{"compound": "SiH₃N(CH₃)₂* dissociation to N(CH₃)₂* + SiH₃* on TaSi₂(101̄2)-Si", "method": "harmonic transition-state theory on rev-vdW-DF2", "remark": "this method missed its lab check on barriers; the saddle has no imaginary mode on a rigid slab", "log10 of the forward rate constant in s⁻¹ at 200 °C": 10.4, "log10 of the forward rate constant in s⁻¹ at 300 °C": 10.9, "log10 of the forward rate constant in s⁻¹ at 400 °C": 11.2, "log10 k_b (s⁻¹ per site, unit coverages) at 300 °C": 8.4, "log10 of the probability of reaction per surface impingement from the gas at 300 °C": 0.0}